Simulation summary

Crystal  Case  Method  Remark  Result
clean (111) surface of rhodium  reaction Hf(NMe2)4 → C8H23HfN4* + H* (by C-H scission; Hf(NMe2)4 = tetrakis(dimethylamido)hafnium) at a full inhibitor layer of aniline (bound by aniline → C6H6N* + ½ H2; 3.0 per nm²), less one molecule per cell,, cell footprint 0.99 nm², gas pressure set to 10 Pa  transition-state theory on rev-vdW-DF2//r2SCAN+rVV10  not checked against measurements; its electronic state is in doubt; r2SCAN+rVV10's magnetism here may be an artefact; with estimated vibrations  Arrhenius activation energy of the reaction from the adsorbed state at 250 °C 0.32 eV; log10(k/s⁻¹) from the adsorbed state at 250 °C 10.0; log10 of the reverse rate constant in s⁻¹ at 250 °C 7.9; log10 of the reaction probability at 250 °C -2.2
bare Mo(110)  reaction AlCl3 → AlCl2* + Cl* at a full inhibitor layer of (dimethylamino)trimethylsilane (bound by SiMe3(NMe2) → SiC5H14N* + ½ H2; 2.0 per nm²), 1.54 nm² cell  r2SCAN+rVV10  not checked against measurements; other bonds change too; the inhibitors move aside, over an unknown barrier  reaction energy before product desorption, relative to the separated reactants -3.12 eV
a-Al₂O₃ (7.2 OH/nm²)  reaction [C7H5O2]* + MoCl5 → Cl* + [C7H5O2]MoCl4* at a full inhibitor layer of benzoic acid (bound by PhCOOH + OH* → C7H5O2* + H2O; 4.5 per nm²), less one molecule per cell,, 1.11 nm² supercell  r2SCAN+rVV10  not checked against measurements; a chelated product may be lower; a product has no bond to the surface, and might desorb; one patch of a glass that a learned potential made; other bonds change too; the slab has a lower form  reaction energy before product desorption, relative to the separated reactants 0.21 eV
clean (100) surface of copper  reaction C4H9S* → C4H9* + S* at a full inhibitor layer of butanethiol (bound by BuSH → C4H9S* + ½ H2; 5.9 per nm²), 1.01 nm² supercell  transition-state theory on rev-vdW-DF2//r2SCAN+rVV10  r2SCAN+rVV10 missed its lab check on layers' densities and losses; the products may lie far above their lowest places; with estimated vibrations  log10 of the reverse rate constant in s⁻¹ at 250 °C 8.7
OH-terminated wz-CoO(0001), 5.7 bridge-bonded OH per nm², a model for cobalt's native oxide  (1,3-cyclohexadiene)(p-cymene)ruthenium adsorbed, 1.40 nm² supercell  r2SCAN+rVV10  not checked against measurements  non-dissociative adsorption energy (negative if bound) -1.26 eV
amorphous Si3N4 with 4.3 NH2 and 4.3 NH per nm², carrying the product of Ru(PhEt)(Et-chd) → Ru(PhEt)* + Et-chd  reaction Ru(PhEt)* + H2 → Ru(PhEt)(H2) (which leaves the surface, with the co-reactant's H-H bond parted), 1.16 nm² cell  HSE06-D3(BJ)//r2SCAN+rVV10  not checked against measurements; a higher saddle may lie on the way; a lower path may exist; a spin crossing wasn't calculated; includes a rearrangement of the surface; its edge-sharing tetrahedra may be unusually reactive; its electronic state is in doubt; one patch of a glass that a learned potential made; the precursor's own reaction is doubtful; the reference surface relaxed to a lower form; the slab has a lower form; the surface rearranged as it relaxed  transition-state energy relative to the adsorbed state 0.58 eV
bare Ru(0001)  tetrakis(dimethylamido)hafnium adsorbed on a full inhibitor layer of CF3C2H4SH (bound by CF3C2H4SH → C3H4SF3* + ½ H2; 5.7 per nm²), less one molecule per cell,, 1.57 nm² cell  r2SCAN+rVV10  the reference layer relaxed to a lower form  closest H···F contact, H of the molecule to F of an inhibitor 2.53 Å; precursor Hf height relative to the top of the undisturbed layer (highest heavy atom) 2.8 Å; total Bader charge of the adsorbed molecule 0.11 e
Si(100)-(2×1), with one Cl on each dimer atom  reaction Cl* + Hf(NEtMe)4 → NEtMe* + HfCl(NEtMe)3 (Hf(NEtMe)4 = tetrakis(ethylmethylamido)hafnium), 1.18 nm² cell  rev-vdW-DF2//r2SCAN+rVV10  not checked against measurements  ΔE, separated reactants → separated products -0.74 eV; reaction energy including product desorption, relative to the separated reactants, with the surface annealed -0.86 eV